Simulation summary

Na$_2$Sb$_2$SeS$_3$ (space group Pm) by CAM-B3LYP (remark: doubtful: it includes the strain energy of another functional's geometry) → ΔH$_{mix}$ relative to NaSbSe$_2$ (R-3m) and NaSbS$_2$ (R-3m) -23.45 meV per atom
NaSbSeS (space group P2/m) by optB88-vdW (remark: doubtful: the cell and its end members may not have kept one structure) → ΔH$_{mix}$ relative to NaSbSe$_2$ (R-3m) and NaSbS$_2$ (R-3m) 12.02 meV per atom